formula & symmetry & functional & result \\
\hline
Pd$_{3}$MnCa$_{2}$Ge$_{4}$ & P$\bar{4}$m2 & r2SCAN + spin-orbit coupling & magnetic anisotropy constant 0.084 MJ/m³; magnetic anisotropy energy 0.099 meV per magnetic atom \\
Al$_{3}$Fe$_{2}$Ba & Cmcm & r2SCAN + spin-orbit coupling & magnetic anisotropy constant 0.19 MJ/m³; magnetic anisotropy energy 0.070 meV per magnetic atom \\
Ca2ZrNi9 & R-3m & r2SCAN + spin-orbit coupling & magnetic anisotropy constant -0.037 MJ/m³; magnetic anisotropy energy -0.0042 meV per magnetic atom \\
Ti6CrRu5 & Immm & r2SCAN + spin-orbit coupling & magnetic anisotropy constant 0.036 MJ/m³; magnetic anisotropy energy 0.039 meV per magnetic atom \\
IrFeTi$_{2}$Sb$_{2}$ & R3m & r2SCAN + spin-orbit coupling & magnetic anisotropy constant 0.72 MJ/m³; magnetic anisotropy energy 0.50 meV per magnetic atom \\
MnZnSrSe$_{3}$ & Cmcm & r2SCAN + spin-orbit coupling & magnetic anisotropy constant 0.014 MJ/m³; magnetic anisotropy energy 0.013 meV per magnetic atom \\
CoFe$_{14}$Cr & Cmmm & r2SCAN + spin-orbit coupling & magnetic anisotropy constant 0.16 MJ/m³; magnetic anisotropy energy 0.011 meV per magnetic atom; magnetic anisotropy field 0.18 T; magnetic hardness parameter 0.20; bound on the energy product 287 kJ/m³ \\
IrFeKO$_{6}$ & C2 & r2SCAN + spin-orbit coupling & magnetic anisotropy constant 1.20 MJ/m³; magnetic anisotropy energy 0.50 meV per magnetic atom \\
AlGa$_{2}$Ni$_{9}$ & P4/mmm & r2SCAN + spin-orbit coupling & magnetic anisotropy constant -0.011 MJ/m³; magnetic anisotropy energy -0.0010 meV per magnetic atom \\
ZnFeV & I4mm & r2SCAN + spin-orbit coupling & magnetic anisotropy constant 0.24 MJ/m³; magnetic anisotropy energy 0.029 meV per magnetic atom \\
PdCo$_{2}$Nb & P4/mmm & r2SCAN + spin-orbit coupling & magnetic anisotropy constant -0.38 MJ/m³; magnetic anisotropy energy -0.063 meV per magnetic atom \\
Ga$_{3}$Co$_{4}$Sc & P4/mmm & r2SCAN + spin-orbit coupling & magnetic anisotropy constant -0.25 MJ/m³; magnetic anisotropy energy -0.040 meV per magnetic atom \\
AlNi$_{4}$Mn$_{3}$ & I4/mmm & r2SCAN + spin-orbit coupling & magnetic anisotropy constant -0.36 MJ/m³; magnetic anisotropy energy -0.032 meV per magnetic atom \\
Zr5Co4Zn & P4/mmm & r2SCAN + spin-orbit coupling & magnetic anisotropy constant 0.019 MJ/m³; magnetic anisotropy energy 0.0050 meV per magnetic atom \\
Zn2CrN3 & Cmc21 & r2SCAN + spin-orbit coupling & magnetic anisotropy constant 0.0084 MJ/m³; magnetic anisotropy energy 0.0035 meV per magnetic atom \\
TiCo4Ga3 & I4/mmm & r2SCAN + spin-orbit coupling & magnetic anisotropy constant -0.25 MJ/m³; magnetic anisotropy energy -0.038 meV per magnetic atom \\
Rh$_{2}$Ni$_{2}$Fe$_{3}$ & C2/m & r2SCAN + spin-orbit coupling & magnetic anisotropy constant 0.40 MJ/m³; magnetic anisotropy energy 0.044 meV per magnetic atom; magnetic anisotropy field 0.61 T; magnetic hardness parameter 0.43; bound on the energy product 511 kJ/m³ \\
CrGdSrO$_{4}$ & I4mm & r2SCAN + spin-orbit coupling & magnetic anisotropy constant 0.31 MJ/m³; magnetic anisotropy energy 0.087 meV per magnetic atom \\
CoMg$_{5}$ & C2/m & r2SCAN + spin-orbit coupling & magnetic anisotropy constant 0.013 MJ/m³; magnetic anisotropy energy 0.0094 meV per magnetic atom \\
Zn$_{3}$Ni$_{12}$Ti & P4/mmm & r2SCAN + spin-orbit coupling & magnetic anisotropy constant -0.16 MJ/m³; magnetic anisotropy energy -0.016 meV per magnetic atom \\
PtCrTi$_{2}$N & P4/mmm & r2SCAN + spin-orbit coupling & magnetic anisotropy constant 0.37 MJ/m³; magnetic anisotropy energy 0.15 meV per magnetic atom \\
K2CuCrSe4 & Fddd & r2SCAN + spin-orbit coupling & magnetic anisotropy constant 0.097 MJ/m³; magnetic anisotropy energy 0.13 meV per magnetic atom \\
ZnFe$_{2}$Sc$_{6}$ & Immm & r2SCAN + spin-orbit coupling & magnetic anisotropy constant 0.0006 MJ/m³; magnetic anisotropy energy 0.0003 meV per magnetic atom \\
Pd$_{3}$Ni$_{5}$ & P4/mmm & r2SCAN + spin-orbit coupling & magnetic anisotropy constant -0.42 MJ/m³; magnetic anisotropy energy -0.052 meV per magnetic atom \\
Rh$_{2}$MnMg & P4/mmm & r2SCAN + spin-orbit coupling & magnetic anisotropy constant -0.37 MJ/m³; magnetic anisotropy energy -0.13 meV per magnetic atom \\
Fe$_{2}$La$_{3}$Ge$_{2}$N$_{3}$ & I4/mmm & r2SCAN + spin-orbit coupling & magnetic anisotropy constant -0.013 MJ/m³; magnetic anisotropy energy -0.0067 meV per magnetic atom \\
Pt$_{8}$IrV$_{2}$ & C2/m & r2SCAN + spin-orbit coupling & magnetic anisotropy constant 5.56 MJ/m³; magnetic anisotropy energy 2.8 meV per magnetic atom \\
RuMn$_{5}$Ti$_{6}$ & Immm & r2SCAN + spin-orbit coupling & magnetic anisotropy constant 0.028 MJ/m³; magnetic anisotropy energy 0.0058 meV per magnetic atom \\
Ru$_{3}$V$_{2}$Si & Cmmm & r2SCAN + spin-orbit coupling & magnetic anisotropy constant 0.018 MJ/m³; magnetic anisotropy energy 0.0059 meV per magnetic atom \\
Al$_{5}$Co$_{6}$Si & Cmmm & r2SCAN + spin-orbit coupling & magnetic anisotropy constant 0.0008 MJ/m³; magnetic anisotropy energy 0.0001 meV per magnetic atom \\
Sn$_{2}$Ni$_{9}$Cr & P4/mmm & r2SCAN + spin-orbit coupling & magnetic anisotropy constant -0.057 MJ/m³; magnetic anisotropy energy -0.052 meV per magnetic atom \\
CrRuIr2 & Pmm2 & r2SCAN + spin-orbit coupling & magnetic anisotropy constant 0.19 MJ/m³; magnetic anisotropy energy 0.066 meV per magnetic atom \\